Au at the Σ3 (111)[1-10] symmetric tilt grain boundary in fcc Cu, substituting for Cu on the boundary plane, one solute atom per 0.66 nm² | r2SCAN (remark: this method missed its lab check) | impurity segregation energy with respect to the substitutional position in bulk Cu (negative = attractive) 0.00 eV